First-principles data

crystal, symmetry, case, method, result
Ca2Mg2CuP3, P63/mmc, at 600 K, r²SCAN, cubic anharmonic force as a percentage of the harmonic force at classical thermal displacements 26; four-phonon percentage of the total scattering rate of heat-carrying phonons 11; percentage of κ_lat carried by phonon coherences 10
2H-molybdenum ditelluride, -, -, r²SCAN, fixed-lattice dE_VBM/dT at 300 K 0.04 meV/K; VBM ZPR (fixed lattice) 8 meV; VBM renormalization at 300 K without thermal expansion 17 meV
CuAsO4, C2/m, -, r2SCAN+rVV10, "u_rms(O) along a at 298 K 0.093 Å; root mean square displacement (RMSD) of O along the crystallographic b axis at 298 K 0.066 Å; root mean square atomic displacement (O, ∥ c, 298 K) 0.076 Å"
tetragonal Pt3NiLa2Si4, No. 115, -, r²SCAN, ρa(300 K) 38 μΩ-cm; resistivity parallel to c at 300 K 140 μΩ-cm